Formula, Case, Theory, Remark, Result
bare TiN(100), "surface Ti atom (bonded to 5 N, and to N of the adsorbate; level with the adsorbate-free surface's top heavy atom) beside intact adsorbed Sn(NMe2)4, coverage 0.86 per nm²", RPBE ΔSCF on r²SCAN+rVV10 geometries, "its lab check passed, but had no case like this; its calibration, in a metal, may not carry over; at best metastable, as a reacted form is lower", "core-level Ti 2p3/2 binding energy (from the Fermi level, calibrated to one measured line) 454.92 eV"
clean C54-TiSi2(001), "surface Ti atom (bonded to 8 Si, and to Cl of the adsorbate; 0.1 Å above the adsorbate-free surface's top heavy atom; one of 3 alike) beside reacted InCl3 (split into In (on Si) and 3 × Cl (on Ti)), coverage 0.64 per nm²", RPBE ΔSCF on r²SCAN+rVV10 geometries, "its lab check passed, but had no case like this; the thin slab distorts; the surface is metastable, as it has a lower form; its calibration, in a metal, may not carry over; other products may be lower", "core-level Ti 2p3/2 binding energy (from the Fermi level, calibrated to one measured line) 454.20 eV"
bare anatase TiO2(101), "surface Ti atom (bonded to 5 O, and to O of the adsorbate; 0.7 Å below the adsorbate-free surface's top heavy atom) beside intact adsorbed H2O2, coverage 0.86 per nm²", r²SCAN ΔSCF on r²SCAN+rVV10 geometries, "its calibration, in a metal, may not carry over; less sure for a transition metal in a compound", "core-level Ti 2p3/2 binding energy (from the vacuum level of the adsorbate-free surface, calibrated to one measured line) 463.42 eV"